formula & space group & system & theory & result & measured \\
\hline
L12 CoPd3 & - & under 4 GPa pressure & DFT-PBEsol & density 11.68 g/cm^3; nearest-neighbor distance averaged over all atoms 2.669 Å; shortest interatomic distance involving Pd 2.669 Å & - \\
cubic potassium hexachlorostannate & - & - & DFT-PBEsol & density 2.765 g/cm^3; nearest-neighbor distance averaged over all atoms 2.679 Å; unit cell dimension a 9.946 Å; mean Sn-site bond distance (CN = 6) 2.440 Å & density = 2.7 g/cm³ (specific gravity), a = 9.98 Å (K2PtCl6 type) \\
InN (indium nitride) & P-6m2 & - & DFT-PBE & density 7.877 g/cm^3; nearest-neighbor distance averaged over all atoms 2.391 Å; unit cell dimension a 3.262 Å; c-axis lattice parameter 2.947 Å; shortest interatomic distance involving In 2.391 Å & InN (P63mc): density = 6.81 g/cm³ (298 K) \\
TiWCu2 & P4mm & - & DFT-r2SCAN & density 10.69 g/cm^3; nearest-neighbor distance averaged over all atoms 2.594 Å; unit cell dimension a 3.143 Å; c-axis lattice parameter 5.640 Å; mean W-site bond distance (CN = 14) 2.826 Å & - \\